{"formula": "monoclinic CaHf2S4", "sg": "C2/m", "xc": "r²SCAN", "density [g/cm^3]": 5.68, "cohesive energy per atom [eV per atom]": 5.70, "DOS at the Fermi level [per eV per atom]": 0.428}
{"formula": "hexagonal Hf5SiBi3", "sg": "P6_3/mcm", "xc": "r²SCAN+rVV10", "cell volume per atom [Å3/atom]": 21.2}
{"formula": "cubic ScIrBi", "sg": "F-43m", "xc": "GGA-PBEsol", "heat of formation [eV per atom]": -0.59}
{"formula": "trigonal LiYAg2P2", "sg": "P-3m1", "xc": "HSE", "calculated VBM–CBM gap [eV]": 0.39}